Calculated properties

DFT (r2SCAN) predicts that sigma-AlTa₂ has a maximum phonon frequency of 401 cm⁻¹, a phonon band center of 190 cm⁻¹, a Θ_D from the first moment of the phonon DOS of 365 K, a width of the largest phonon bandgap of 20 cm⁻¹, an energy of zero-point lattice vibrations of 35.3 meV/atom and a c_v at 298 K of 0.177 J/g·K. DFT (r2SCAN) gives Na₂Cu₂ZrS₄ (sodium copper zirconium sulfide) (space group C2/m, monoclinic) (remark: may be too low, without LO-TO splitting) a maximum phonon frequency of 342 cm⁻¹. r2SCAN+rVV10 gives MgSb (magnesium antimonide) (space group Pbca, orthorhombic) a maximum phonon frequency of 286 cm⁻¹, a frequency of the highest longitudinal optical (LO) mode at the Γ point of 286 cm⁻¹, a phonon band center of 154 cm⁻¹, a Θ_D from the first moment of the phonon DOS of 295 K, a width of the largest phonon bandgap of 20 cm⁻¹ and an energy of zero-point lattice vibrations of 28.6 meV/atom. DFT (r2SCAN) gives LiFeAs (lithium iron arsenide) (space group P4/nmm, tetragonal) (remark: may be too low, without LO-TO splitting) a maximum phonon frequency of 351 cm⁻¹. DFT (r2SCAN) predicts that SrPtRuO₆ (strontium platinum ruthenium oxide) (space group P312, trigonal) (remark: may be too low, without LO-TO splitting) has a maximum phonon frequency of 666 cm⁻¹. r2SCAN+rVV10 gives ordered Mg₀.₅Hg₀.₅Te (space group P3m1, trigonal) a maximum phonon frequency of 272 cm⁻¹, a frequency of the highest longitudinal optical (LO) mode at the Γ point of 270 cm⁻¹, a phonon band center of 121 cm⁻¹, a Θ_D from the first moment of the phonon DOS of 233 K, a width of the largest phonon bandgap of 93 cm⁻¹ and an energy of zero-point lattice vibrations of 22.5 meV/atom. DFT (r2SCAN) gives double perovskite TaNdSr₂O₆ a maximum phonon frequency of 780 cm⁻¹, a phonon band center of 288 cm⁻¹, a Θ_D from the first moment of the phonon DOS of 553 K, a width of the largest phonon bandgap of 105 cm⁻¹, an energy of zero-point lattice vibrations of 53.6 meV/atom and a c_v at 298 K of 0.346 J/g·K. DFT (r2SCAN) predicts that Sr2YCu2AlO7 (space group Ima2) has a maximum phonon frequency of 868 cm⁻¹, a frequency of the highest longitudinal optical (LO) mode at the Γ point of 863 cm⁻¹, a phonon band center of 319 cm⁻¹, a Θ_D from the first moment of the phonon DOS of 612 K, a width of the largest phonon bandgap of 27 cm⁻¹ and an energy of zero-point lattice vibrations of 59.3 meV/atom. DFT (r2SCAN) gives Sc3O2F5 (space group Pnma) a maximum phonon frequency of 699 cm⁻¹, a frequency of the highest longitudinal optical (LO) mode at the Γ point of 699 cm⁻¹, a phonon band center of 334 cm⁻¹, a Θ_D from the first moment of the phonon DOS of 640 K, a width of the largest phonon bandgap of 10 cm⁻¹ and an energy of zero-point lattice vibrations of 62.1 meV/atom. r2SCAN+U predicts that Ag₂NiPdO₄ (silver nickel palladium oxide) (space group P2/m, monoclinic) (remark: may be too low, without LO-TO splitting) has a maximum phonon frequency of 638 cm⁻¹. r2SCAN+U predicts that YCrWO₆ (yttrium chromium tungsten oxide) (space group Pna2₁, orthorhombic) has a maximum phonon frequency of 888 cm⁻¹, a phonon band center of 392 cm⁻¹, a Θ_D from the first moment of the phonon DOS of 752 K, a width of the largest phonon bandgap of 41 cm⁻¹, an energy of zero-point lattice vibrations of 72.9 meV/atom and a c_v at 298 K of 0.392 J/g·K. DFT (r2SCAN) predicts that Sr2LaTaN4 (space group Pmn21) has a maximum phonon frequency of 806 cm⁻¹, a frequency of the highest longitudinal optical (LO) mode at the Γ point of 797 cm⁻¹, a phonon band center of 299 cm⁻¹, a Θ_D from the first moment of the phonon DOS of 573 K, a width of the largest phonon bandgap of 76 cm⁻¹ and an energy of zero-point lattice vibrations of 55.6 meV/atom. DFT (r2SCAN) predicts that La2SeSF2 (space group P4mm) has a maximum phonon frequency of 389 cm⁻¹, a frequency of the highest longitudinal optical (LO) mode at the Γ point of 387 cm⁻¹, a phonon band center of 179 cm⁻¹, a Θ_D from the first moment of the phonon DOS of 343 K, a width of the largest phonon bandgap of 0 cm⁻¹ and an energy of zero-point lattice vibrations of 33.3 meV/atom. DFT (r2SCAN) predicts that MnInCr4Se8 (space group F-43m) has a maximum phonon frequency of 270 cm⁻¹, a phonon band center of 164 cm⁻¹, a Θ_D from the first moment of the phonon DOS of 315 K, a width of the largest phonon bandgap of 8 cm⁻¹, an energy of zero-point lattice vibrations of 30.6 meV/atom and a c_v at 298 K of 0.326 J/g·K. DFT (r2SCAN) gives L12 Ir₃Hf a maximum phonon frequency of 203 cm⁻¹, a phonon band center of 139 cm⁻¹, a Θ_D from the first moment of the phonon DOS of 267 K, a width of the largest phonon bandgap of 0 cm⁻¹, an energy of zero-point lattice vibrations of 25.9 meV/atom and a c_v at 298 K of 0.127 J/g·K. DFT (r2SCAN) gives D022 NbPd3 (space group I4/mmm) a maximum phonon frequency of 223 cm⁻¹, a phonon band center of 150 cm⁻¹, a Θ_D from the first moment of the phonon DOS of 287 K, a width of the largest phonon bandgap of 0 cm⁻¹, an energy of zero-point lattice vibrations of 27.8 meV/atom and a c_v at 298 K of 0.231 J/g·K. DFT (r2SCAN) gives LiAlCl4 (space group P21/c) a maximum phonon frequency of 554 cm⁻¹, a frequency of the highest longitudinal optical (LO) mode at the Γ point of 554 cm⁻¹, a phonon band center of 207 cm⁻¹, a Θ_D from the first moment of the phonon DOS of 397 K, a width of the largest phonon bandgap of 113 cm⁻¹ and an energy of zero-point lattice vibrations of 38.5 meV/atom. DFT (r2SCAN) predicts that Cu3Au-type Pt₃Mn has a maximum phonon frequency of 217 cm⁻¹, a phonon band center of 140 cm⁻¹, a Θ_D from the first moment of the phonon DOS of 268 K, a width of the largest phonon bandgap of 0 cm⁻¹, an energy of zero-point lattice vibrations of 26.0 meV/atom and a c_v at 298 K of 0.149 J/g·K. r2SCAN+rVV10 predicts that K₃Au₃Sb₂ (potassium gold antimonide) (space group R3̄m, rhombohedral) has a maximum phonon frequency of 198 cm⁻¹, a frequency of the highest longitudinal optical (LO) mode at the Γ point of 198 cm⁻¹, a phonon band center of 92 cm⁻¹, a Θ_D from the first moment of the phonon DOS of 176 K, a width of the largest phonon bandgap of 6 cm⁻¹ and an energy of zero-point lattice vibrations of 17.1 meV/atom. DFT (r2SCAN) predicts that AgCuS (silver copper sulfide) (space group Cmcm, orthorhombic) has a maximum phonon frequency of 362 cm⁻¹, a frequency of the highest longitudinal optical (LO) mode at the Γ point of 311 cm⁻¹, a phonon band center of 153 cm⁻¹, a Θ_D from the first moment of the phonon DOS of 293 K, a width of the largest phonon bandgap of 67 cm⁻¹ and an energy of zero-point lattice vibrations of 28.4 meV/atom. r2SCAN+rVV10 gives SiAs₄Se₈ (space group F4̄3m, cubic) a maximum phonon frequency of 391 cm⁻¹, a frequency of the highest longitudinal optical (LO) mode at the Γ point of 389 cm⁻¹, a phonon band center of 147 cm⁻¹, a Θ_D from the first moment of the phonon DOS of 282 K, a width of the largest phonon bandgap of 126 cm⁻¹ and an energy of zero-point lattice vibrations of 27.4 meV/atom. DFT (r2SCAN) gives BiSr₃O₃Cl₃ (space group Pnma, orthorhombic) a maximum phonon frequency of 622 cm⁻¹, a frequency of the highest longitudinal optical (LO) mode at the Γ point of 622 cm⁻¹, a phonon band center of 206 cm⁻¹, a Θ_D from the first moment of the phonon DOS of 395 K, a width of the largest phonon bandgap of 85 cm⁻¹ and an energy of zero-point lattice vibrations of 38.3 meV/atom. DFT (r2SCAN) gives orthorhombic perovskite ScNdO₃ a maximum phonon frequency of 669 cm⁻¹, a phonon band center of 325 cm⁻¹, a Θ_D from the first moment of the phonon DOS of 623 K, a width of the largest phonon bandgap of 59 cm⁻¹, an energy of zero-point lattice vibrations of 60.4 meV/atom and a c_v at 298 K of 0.420 J/g·K. r2SCAN+rVV10 gives CsMgCl₃ (cesium magnesium chloride) (space group P6₃/mmc, hexagonal) a maximum phonon frequency of 389 cm⁻¹, a phonon band center of 158 cm⁻¹, a Θ_D from the first moment of the phonon DOS of 302 K, a width of the largest phonon bandgap of 9 cm⁻¹, an energy of zero-point lattice vibrations of 29.3 meV/atom and a c_v at 298 K of 0.445 J/g·K. r2SCAN+U predicts that AlFeTeO₆ (space group P3̄1c, trigonal) has a maximum phonon frequency of 778 cm⁻¹, a phonon band center of 433 cm⁻¹, a Θ_D from the first moment of the phonon DOS of 831 K, a width of the largest phonon bandgap of 20 cm⁻¹, an energy of zero-point lattice vibrations of 80.5 meV/atom and a c_v at 298 K of 0.508 J/g·K. DFT (r2SCAN) gives Y6Al2O (space group Fm-3m) a maximum phonon frequency of 357 cm⁻¹, a phonon band center of 155 cm⁻¹, a Θ_D from the first moment of the phonon DOS of 298 K, a width of the largest phonon bandgap of 114 cm⁻¹, an energy of zero-point lattice vibrations of 28.9 meV/atom and a c_v at 298 K of 0.352 J/g·K. r2SCAN+rVV10 gives MnSbSe₄ (space group P2/m, monoclinic) a maximum phonon frequency of 271 cm⁻¹, a phonon band center of 143 cm⁻¹, a Θ_D from the first moment of the phonon DOS of 275 K, a width of the largest phonon bandgap of 0 cm⁻¹, an energy of zero-point lattice vibrations of 26.6 meV/atom and a c_v at 298 K of 0.290 J/g·K. r2SCAN+U predicts that SrLaMo₂O₈ (strontium lanthanum molybdenum oxide) (space group I4̄, tetragonal) has a maximum phonon frequency of 893 cm⁻¹, a phonon band center of 343 cm⁻¹, a Θ_D from the first moment of the phonon DOS of 658 K, a width of the largest phonon bandgap of 203 cm⁻¹, an energy of zero-point lattice vibrations of 63.8 meV/atom and a c_v at 298 K of 0.425 J/g·K. DFT (r2SCAN) gives Mg₃NF₃ (space group Pm3̄m, cubic) a maximum phonon frequency of 707 cm⁻¹, a frequency of the highest longitudinal optical (LO) mode at the Γ point of 707 cm⁻¹, a phonon band center of 337 cm⁻¹, a Θ_D from the first moment of the phonon DOS of 647 K, a width of the largest phonon bandgap of 21 cm⁻¹ and an energy of zero-point lattice vibrations of 62.7 meV/atom. r2SCAN+U predicts that MnVF5 (space group C2/c) has a maximum phonon frequency of 695 cm⁻¹, a frequency of the highest longitudinal optical (LO) mode at the Γ point of 695 cm⁻¹, a phonon band center of 277 cm⁻¹, a Θ_D from the first moment of the phonon DOS of 532 K, a width of the largest phonon bandgap of 0 cm⁻¹ and an energy of zero-point lattice vibrations of 51.5 meV/atom. DFT (r2SCAN) predicts that SnNa₂TeO₆ (space group P2₁/c, monoclinic) has a maximum phonon frequency of 817 cm⁻¹, a frequency of the highest longitudinal optical (LO) mode at the Γ point of 814 cm⁻¹, a phonon band center of 353 cm⁻¹, a Θ_D from the first moment of the phonon DOS of 677 K, a width of the largest phonon bandgap of 95 cm⁻¹ and an energy of zero-point lattice vibrations of 65.6 meV/atom. Experiment gives CaSiO3 (wollastonite, P-1) a Debye temperature of 594 K (from elastic constants). DFT (r2SCAN) gives pseudowollastonite (CaSiO₃) (space group C2/c, monoclinic) a maximum phonon frequency of 1171 cm⁻¹, a phonon band center of 449 cm⁻¹, a Θ_D from the first moment of the phonon DOS of 862 K, a width of the largest phonon bandgap of 173 cm⁻¹, an energy of zero-point lattice vibrations of 83.6 meV/atom and a c_v at 298 K of 0.738 J/g·K.